Computed values

Compound	Case	Method	Remark	F 1s binding energy shift relative to F bonded to C in gas-phase CHF₃ [eV]	ΔBE_initial(F 1s) vs. F bonded to C in CHF₃(g) [eV]	Final-state term of ΔBE(F 1s) vs. gas-phase CHF₃ (reference F bonded to C) [eV]
fluorinated m-HfO₂(001) with 7.6 bridging F/nm²	F atom (bonded to C, and to Hf of the surface) of intact adsorbed CHF3, at a coverage of 0.95/nm²	r²SCAN ΔSCF on r²SCAN+rVV10 geometries	not checked against measurements; one of several forms of this termination; the surface is metastable, as it has a lower form	-0.66	1.16	-1.82